First-principles data

We ran DFT (r2SCAN) on an O atom (bonded to 3 Ga at 1.87 to 1.93 Å) in a-InGaZnO$_{4}$ obtained at a quenching rate of 3 K ps⁻¹ (pristine, quenched model 8) (remark: such values missed their lab check; a learned potential made the glass) and found that its oxygen-17 quadrupolar coupling C_Q is 4.74 MHz and its quadrupole asymmetry parameter η is 0.25.